| formula | symmetry | system | theory | remark | result |
|---|---|---|---|---|---|
| TiRh5 | Cmmm | +2% uniaxial strain along [001], other dimensions held | DFT (LDA) | - | computed band gap 0.00 eV |
| Al2HfZn3 | P4/mmm, tetragonal | - | DFT (r2SCAN) | - | density 7.447 g/cm³; mean distance to the nearest neighbour 2.709 Å; lattice constant a 3.254 Å; lattice constant c 9.027 Å; mean distance from the Al site to its 14 nearest neighbours 2.885 Å |
| Cd3MgS3Te | P3m1, trigonal | - | DFT (r2SCAN) | - | formation energy -0.93 eV per atom |
| YNi2Si2 | I4/mmm, tetragonal | - | HISS | - | density of states within about 0.2 eV of the Fermi level 0.379 states/eV per atom |
| Al2B3N5 | I-4m2, tetragonal | +2% biaxial (100) strain at constant perpendicular cell length | hybrid DFT (HSE06) | - | mean distance to the nearest neighbour 1.694 Å; shortest distance from Al to its first shell of neighbours 1.834 Å; longest distance from Al to its first shell of neighbours 1.856 Å |
| SrAs2Sc2O7 | R32, rhombohedral | - | r2SCAN+D3(BJ) | - | volume 17.6 Å³ per atom |
| MgAgCuIn | F-43m, cubic | - | PET-MAD-S 1.6 (machine-learned potential) | - | lowest optical phonon at the zone centre (negative if imaginary) 82.50 cm⁻¹ |
| HfTi2C2 | Immm, orthorhombic | - | DFT (PBEsol) | - | volume 12.9 Å³ per atom |
| K4SeTe | R-3m, rhombohedral | - | DFT (PBEsol) | - | mean electron effective mass 0.30 electron masses |
| Y2C3N6 | C2/m, monoclinic | - | DFT (r2SCAN) | - | lattice constant a 14.30 Å; lattice constant b 3.779 Å; lattice constant c 5.220 Å; density 3.527 g/cm³; mean distance to the nearest neighbour 1.424 Å; β of the conventional cell 95.94 ° |
| CaCd7O8 | P3m1, trigonal | - | DFT (r2SCAN) | - | elastic constant C13 90.99 GPa; elastic constant C33 82.52 GPa; elastic constant C44 21.26 GPa; Poisson's ratio (Hill average) 0.424; longitudinal speed of sound in a polycrystal 4.289 km/s; transverse speed of sound in a polycrystal 1.556 km/s |
| CaCdCu4O6 | Pmm2 | +3% biaxial strain in the (100) plane | hybrid DFT (HSE06) | - | computed band gap 0.00 eV |
| NaLiGeF6 | P312, trigonal | - | DFT (PBEsol) | - | shear modulus (Hill average) 18.79 GPa; Young's modulus (Hill average) 47.57 GPa; elastic constant C11 72.90 GPa; elastic constant C12 27.65 GPa; elastic constant C13 18.36 GPa |
| Ba2ZrSnO6 | Fm-3m, cubic | - | SevenNet-0 (machine-learned potential) | - | volume 15.0 Å³ per atom |
| LaIrP | I4_1md, tetragonal | - | DFT (r2SCAN) | - | lowest optical phonon at the zone centre (negative if imaginary) 80.48 cm⁻¹ |
| MgGeO3 (magnesium metagermanate) | R32, rhombohedral | - | r2SCAN+D3(BJ)-ATM | - | mean electron effective mass 0.33 electron masses |
| Zr6ZnSn | Pm-3, cubic | - | SG4 | - | formation energy -0.29 eV per atom |
| Sn2Ge3Se6 | C2 | - | PET-MAD-S 1.6 (machine-learned potential) | - | volume 25.7 Å³ per atom |
| TiW2Nb3C3 | R3, rhombohedral | - | hybrid DFT (HSE06) | - | volume 13.1 Å³ per atom |
| MgZrIrIn | F-43m, cubic | - | SCAN | - | hole mass (harmonic mean over directions) 0.539 m_e |
| Pd5Zn | Cmmm, orthorhombic | - | DFT (PBEsol) | - | density of states within about 0.2 eV of the Fermi level 1.062 states/eV per atom; shear modulus (Hill average) 58.20 GPa; Young's modulus (Hill average) 158.6 GPa; Poisson's ratio (Hill average) 0.362; longitudinal speed of sound in a polycrystal 4.825 km/s; transverse speed of sound in a polycrystal 2.244 km/s |
| Y2CrN | R-3m, rhombohedral | - | DFT (r2SCAN) | without LO-TO splitting | highest zone-center phonon frequency 361 cm⁻¹ |
| AgBTeSe | I2_12_12_1, orthorhombic | - | hybrid DFT (HSE06) | - | volume 21.5 Å³ per atom |
| TiCu7 | Fm-3m, cubic | - | MS-B86bl | - | net magnetic moment 0.11 μB per atom |